First-principles data

| Crystal | Symmetry | Case | Theory | Remark | Result |
|---|---|---|---|---|---|
| Sc5CuSe5S3 | No. 8 | - | B1WC | doubtful: it includes the strain energy of another functional's geometry | alloy formation enthalpy from the F-43m parent compounds Sc5CuS8 and Sc5CuSe8 -0.215 meV/atom |
| ordered Cd0.125Zn0.875Te | No. 156 | Ga_Zn (site 5 of 7), substitution level 1/21 | DFT-r2SCAN | doubtful | total magnetic moment per cell 0.250 μB; maximum atom-resolved spin moment 0.062 μB |
| HfTi2C | No. 65 | - | PET-MAD-S 1.6 (machine-learned potential) | without LO-TO splitting | highest optical phonon frequency at Γ 609 cm-1 |
| CaIrO3 | P6322 | V substituting for Ir, 1 in 6 | PBEsol+DMFT | - | long-time d-shell moment in the paramagnet (maximum over sites) 0.083 μB; max. d-shell μ_inst 1.525 μB |
| Mg5AgIn4 | P4/mmm | (110) surface, 4.6 Å film | DFT-r2SCAN | - | calculated energy gap 0.00 eV |
| KNaGe2As2 | No. 156 | (11-20) face, thickness t = 7.6 Å | DFT-r2SCAN | - | ionization potential (IP) 3.19 eV |
| ordered AlP0.5As0.5 | No. 156 | neutral As_i, cell size N_atoms = 64 | TPSSh | doubtful | total magnetic moment per cell 0.500 μB; maximum atom-resolved spin moment 0.083 μB |
| HfZr2C3 | No. 139 | O_C (next to 4 Hf and 2 Zr), substitution level 1/15 | DFT-PBEsol | - | ΔE_sub -4.27 eV |
| B2 CoFe | Pm-3m | Al substituting for Co, 1 in 16 | DFT-PBEsol | doubtful | D(E) averaged from about 0.4 eV below to about 0.4 eV above EF 0.862 states/eV per atom |
| Sr5Ge2Si | No. 140 | - | SG4 | - | D(E) averaged from about 0.4 eV below to about 0.4 eV above EF 0.533 states/eV per atom |
| SrSn2As2 | No. 166 | - | DFT (LDA) | doubtful: it includes the strain energy of another functional's geometry | formation energy per atom -0.58 eV/atom |
| ordered InP0.5Sb0.5 | No. 122 | - | DFT-PBEsol | - | volume per atom 29.6 Å³ per atom |
| Y4Ni3PdSi2 | No. 8 | - | DFT-r2SCAN | - | volume per atom 18.4 Å³ per atom |
| Pd7GaAs2Te2 | No. 139 | - | DFT-r2SCAN | - | D(E) averaged from about 0.4 eV below to about 0.4 eV above EF 0.323 states/eV per atom |
| BaIrGe | No. 198 | (001) face, thickness t = 10.1 Å | DFT-PBEsol | - | D(E) averaged from about 0.2 eV below to about 0.2 eV above EF 0.456 states/eV per atom |
| ordered Cd0.6Zn0.4Te | No. 8 | - | DFT-PBEsol | - | volume per atom 31.5 Å³ per atom |
| In3Ga2AsSb4 | No. 44 | (100) face, thickness t = 6.7 Å | AM05 | - | ionization potential (IP) 4.43 eV |
| Co2PtCu4Al3 | P3m1 | - | DFT-r2SCAN | - | unit-cell parameter a 4.062 Å; c-axis lattice parameter 9.998 Å |
| AgAuCl4 | - | atomically thin sheet | DFT-HSE06 | - | calculated max. energy gap near EF 2.168 eV; calculated E_gap (HOMO-LUMO) 2.168 eV |
| Mn8CN | No. 225 | - | DFT-HSE06 | - | maximum atom-resolved spin moment 4.184 μB |
| W3MoGe2Si6 | No. 12 | - | DFT-r2SCAN | - | unit-cell parameter a 8.532 Å; unit cell dimension b 3.237 Å; c-axis lattice parameter 12.53 Å |
| PtPdAgB | No. 160 | neutral V_B, 28-atom cell, chemical potentials of the pure elements | DFT-PBEsol | - | energy of formation 0.35 eV |
| YSc2Al2N5 | No. 12 | - | DFT-r2SCAN | - | volume per atom 10.9 Å³ per atom |
| Fe5Co3Pt2 | No. 123 | - | DFT-PBEsol | without LO-TO splitting | highest optical phonon frequency at Γ 285 cm-1 |
| ordered SnS0.25Se1.75 | No. 8 | - | r²SCAN-L | doubtful | mh* (harmonic average over directions) 1.007 m₀ |
| Ta2W2S7Te | No. 1 | Nb_Ta (4-fold site), substitution level 1/4 | HSE06+D3(BJ) | doubtful: it includes the strain energy of another functional's geometry | ΔE_sub -0.06 eV |
| TiMo | No. 59 | (001) face, thickness t = 8.9 Å | v2-sregTM | - | D(E) averaged from about 0.2 eV below to about 0.2 eV above EF 1.572 states/eV per atom |
| Mg2NiCu | No. 225 | Au_Cu, substitution level 1/8 | DFT-PBEsol | - | ΔE_sub -1.01 eV |
| Au6CuAl2 | No. 69 | Ge_Al, substitution level 1/6 | DFT-r2SCAN | - | unit-cell parameter a 4.168 Å; unit cell dimension b 11.23 Å; c-axis lattice parameter 12.53 Å; mean dopant-site bond length (CN = 12) 2.821 Å; change in cell volume per atom 0.806 % |
| Sc3IrO | No. 63 | - | DFT-HSE06 | - | D(E) averaged from about 0.4 eV below to about 0.4 eV above EF 0.527 states/eV per atom |
| La5Pb3Se | No. 193 | neutral Se_i, cell size N_atoms = 36 | r²SCAN+SOC | - | D(E) averaged from about 0.4 eV below to about 0.4 eV above EF 0.627 states/eV per atom |
| Ba3CaCo2Na2N2 | Fmmm | - | DFT-PBEsol | doubtful: the cell and its end members may not have kept one structure | alloy formation enthalpy from the P4/mmm parent compounds Ba2CoNaN and Ca2CoNaN 29.33 meV/atom |